r2SCAN gives V_O-N_O in cuprite red copper oxide (charge -1, atom: N with 4 Cu at 1.81 Å, part of the defect) (remark: the vacancy's electrons may be shared out unevenly) a N Bader charge q (ground state) of -1.16 e.

r2SCAN predicts that interstitial Al in wurtzite AlN (P63mc) (charge -1, atom: N with 5 Al at 1.80 to 2.07 Å, 1.8 Å from the defect) has a N Bader charge q (ground state) of -2.56 e and a Δq_Bader(N) relative to the pristine bulk of -0.16 e.

r2SCAN predicts that V_O-N_O in sinoite (disilicon dinitride oxide) (charge state -1) has a Bader effective charge of an individual N atom at a distance of 1.7 Å from the defect center of -2.22 e, an average net Bader charge of 2 silicon atoms at a distance of 1.8 Å from the defect centre of 2.29 e, an average net Bader charge of 2 nitrogen atoms at a distance of 2.2 Å from the defect centre of -2.30 e, an average net Bader charge of 2 silicon atoms at a distance of 2.3 Å from the defect centre of 3.08 e, an average net Bader charge of 2 nitrogen atoms at a distance of 2.6 Å from the defect centre of -2.30 e and an average net Bader charge of 2 nitrogen atoms at a distance of 3.4 Å from the defect centre of -2.31 e.

r2SCAN on r2SCAN+rVV10 geometries gives a surface N atom (bonded to 2 H and Si, and to F of the adsorbate; donating an H bond to F; level with the adsorbate-free surface's top heavy atom) beside reacted ClF3 (split into ClF2 (with no bond to the surface) and F (on N)) on β-Si3N4(0001) termination carrying 6.0 NH2 + 6.0 NH per nm² (surface concentration Γ = 0.67 nm⁻²) (remark: other products may be lower) a ground-state q_Bader(N) of -0.81 e.

r2SCAN on r2SCAN+rVV10 geometries predicts that an N atom (bonded to 2 H and N, and to Mg of the surface; one of 2 alike) of intact adsorbed N2H4 on bare (100) face of MgO (surface concentration Γ = 0.71 nm⁻²) has a ground-state q_Bader(N) of -0.87 e, a final-state Bader charge of N, including the core-hole charge of -0.97 e and a ΔN_Bader of the adsorbate (core-hole state minus ground state, overestimates charge transfer) of 0.16.

r2SCAN on r2SCAN+rVV10 geometries predicts that an N atom (in C6H19HfInN3O2; bonded to 2 C and Hf; one of 2 alike) of the adsorbed product of the step In-O-H* + Hf(NMe2)4 → In-O-Hf(NMe2)3* + HNMe2 (earlier: InMe3 binds at O-H and loses Me as CH4, then H2O replaces the grafted group's Me with OH, releasing CH4 (twice)) on α-cristobalite SiO2(101) with 4.9 single silanols per nm² (coverage 0.61 per nm²) (remark: the product may have lower forms) has a ground-state q_Bader(N) of -1.34 e, a final-state Bader charge of N, including the core-hole charge of -1.20 e, a ΔN_Bader of the adsorbate (core-hole state minus ground state, overestimates charge transfer) of 0.08 and an initial-state N 1s CLS range over like atoms (max − min) of 0.19 eV.

r2SCAN gives N on Ga's site in wurtzite GaN (P63mc) (charge 0) a Bader effective charge of an individual N atom at a distance of 3.1 Å from the defect center of -1.62 e and an average net Bader charge of 3 gallium atoms at a distance of 3.4 Å from the defect centre of 1.62 e.

r2SCAN on r2SCAN+rVV10 geometries gives an N atom (in C6H18N3Sn; bonded to 2 C and Sn, and to Si of the surface; one of 2 alike) of reacted Sn(NMe2)4 (split into C6H18N3Sn (on Si) and C2H6N (on Si)) on bare Si(100), with buckled dimers (p(2×2)) (coverage 0.85 per nm²) (remark: other products may be lower) a ground-state q_Bader(N) of -1.49 e, a final-state Bader charge of N, including the core-hole charge of -1.33 e and a ΔN_Bader of the adsorbate (core-hole state minus ground state, overestimates charge transfer) of 0.22.

r2SCAN on r2SCAN+rVV10 geometries predicts that an N atom (bonded to 2 C and Si, and to Ta of the surface) of intact adsorbed SiMe3(NMe2) on distorted form of the adsorbate-free c-TaN(100) surface (surface concentration Γ = 0.65 nm⁻²) (remark: the thin slab distorts; the surface is metastable, as it has a lower form; at best metastable, as a reacted form is lower) has a ground-state q_Bader(N) of -1.46 e.

r2SCAN on r2SCAN+rVV10 geometries gives an N atom (in C9H17HfN2; bonded to 2 C and Hf, and to Hf of the surface; one of 2 alike) of the adsorbed product of the step HfCp(NMe2)3 → Hf(C5H5)(NMe2)2* + NMe2* on pristine (-111) facet of m-HfO2 (surface concentration Γ = 0.76 nm⁻²) (remark: the product may have lower forms) a ground-state q_Bader(N) of -1.31 e, a final-state Bader charge of N, including the core-hole charge of -1.22 e, a ΔN_Bader of the adsorbate (core-hole state minus ground state, overestimates charge transfer) of 0.23 and an initial-state N 1s CLS range over like atoms (max − min) of 0.33 eV.

r2SCAN on r2SCAN+rVV10 geometries predicts that an N atom (in NH; bonded to H, and to 3 Ru of the surface) of the adsorbed product of the step NH2* → NH* + H* (earlier: NH2 is adsorbed alone) on bare Ru(0001) (coverage 0.99 per nm²) (remark: the product may have lower forms) has a ground-state q_Bader(N) of -1.09 e, a final-state Bader charge of N, including the core-hole charge of -1.14 e and a ΔN_Bader of the adsorbate (core-hole state minus ground state, overestimates charge transfer) of 0.86.

r2SCAN predicts that C on O's site next to N on O's site in β-Ga2O3 (C2/m) (charge -1, on the O site with 3 Ga at 1.84 to 1.94 Å, atom: N with 1 C at 1.56 Å and 3 Ga at 1.92 to 2.00 Å, part of the defect) has a N Bader charge q (ground state) of -1.35 e.

r2SCAN on r2SCAN+rVV10 geometries predicts that an N atom (in C2H6N; bonded to 2 C, and to 2 Co of the surface) of the adsorbed product of the step SiMe3* → SiMe2* + Me* (earlier: SiMe3(NMe2) dissociates at its bond to NMe2) on uncovered (0001) face of cobalt (surface concentration Γ = 1.19 nm⁻²) (remark: the product may have lower forms) has a ground-state q_Bader(N) of -1.12 e, a final-state Bader charge of N, including the core-hole charge of -1.16 e and a ΔN_Bader of the adsorbate (core-hole state minus ground state, overestimates charge transfer) of 0.67.

r2SCAN predicts that the N-N pair (interstitial N) in CuAl2 (I4/mcm) (θ phase structure, 96-site supercell, 4.37 Å apart, sharing no host neighbours, each N beside 4 Al) (remark: leaves out electrons at density maxima between the atoms) has a q_Bader(N) of -2.42 e.

r2SCAN gives Mg on B's site in h-BN (P63/mmc) (at the measured lattice, charge -1, atom: N with 2 B at 1.39 Å and 1 Mg at 1.88 Å, 1.7 Å from the defect) a N Bader charge q (ground state) of -2.20 e and a Δq_Bader(N) relative to the pristine bulk of 0.02 e.

r2SCAN on r2SCAN+rVV10 geometries gives an N atom (bonded to 2 C and Mo) of intact adsorbed Mo(NMe2)4 on a-Al2O3 (7.2 OH/nm²) (surface concentration Γ = 0.90 nm⁻²) (remark: one small patch, and a learned potential made the glass; the surface is metastable, as it has a lower form; at best metastable, as a reacted form is lower) a ground-state q_Bader(N) of -1.09 e, a final-state Bader charge of N, including the core-hole charge of -1.13 e and a ΔN_Bader of the adsorbate (core-hole state minus ground state, overestimates charge transfer) of 0.11.

r2SCAN gives cleavage through a sheet of interstitial N in the (111) plane of Rh (Fm-3m) (4.0 N per nm² or 1 per 4 primitive cells of the plane, neutral cell, cut between atomic planes 2.19 Å apart, with N in the crystal before cleaving) a q_Bader(N) of -0.90 e, a nearest N–Rh separation of 2.005 Å and a dilation normal to the plane of the sheet of 0.24 Å.

r2SCAN on r2SCAN+rVV10 geometries predicts that an N atom (bonded to 2 C and Sn, and to Al of the surface; N-C 1.47 Å, N-Sn 2.45 Å, N-surface Al 1.98 Å; one of 2 alike) of intact adsorbed Sn(NMe2)4 on bare (110) face of NiAl (surface concentration Γ = 1.08 nm⁻²) (remark: partly dissociated, with a bond stretched by over 18%) has a ground-state q_Bader(N) of -1.38 e, a final-state Bader charge of N, including the core-hole charge of -1.28 e, a ΔN_Bader of the adsorbate (core-hole state minus ground state, overestimates charge transfer) of 0.59 and an initial-state N 1s CLS range over like atoms (max − min) of 0.09 eV.

r2SCAN on r2SCAN+rVV10 geometries predicts that an N atom (in C4H12N, which has no bond to the surface; bonded to 3 H and C; donating 2 H bonds to O) of reacted BuNH2 (turned into C4H12N (with H from the slab, with no bond to the surface)) on O-terminated TiN(111) (1 ML of O on the sites of the next N layer, with H on one third of the O atoms) (surface concentration Γ = 1.08 nm⁻²) (remark: an idealized termination; other products may be lower) has a ground-state q_Bader(N) of -1.27 e.

r2SCAN gives N_C-Cl_C in 4H-carborundum (4H polytype, charge +2, on the C site with 4 Si at 1.88 to 1.90 Å, atom: N with 3 Si at 1.75 to 1.78 Å, part of the defect) a N Bader charge q (ground state) of -2.25 e.

r2SCAN gives N hopping between interstitial positions in AlOs (Pm-3m, cubic) (rate-limiting transition state for 3D diffusion, N with 3 Al and 2 Os neighbors) a q_Bader(N) of -1.47 e and a volume of the N atom's Bader basin of 9.6 Å^3.

r2SCAN on r2SCAN+rVV10 geometries gives an N atom (bonded to 2 C and Zr, and to Mo of the surface; one of 3 alike) of intact adsorbed ZrCp(NMe2)3 on bare Mo(110) (coverage 0.89 per nm²) a ground-state q_Bader(N) of -1.28 e, a final-state Bader charge of N, including the core-hole charge of -1.22 e, a ΔN_Bader of the adsorbate (core-hole state minus ground state, overestimates charge transfer) of 0.64 and an initial-state N 1s CLS range over like atoms (max − min) of 0.16 eV.

r2SCAN gives Si_Ge-N_Ge in diamond-cubic germanium (at the measured lattice, charge -1, atom: N with 1 Si at 1.77 Å and 2 Ge at 1.97 to 1.98 Å, part of the defect) a N Bader charge q (ground state) of -1.70 e.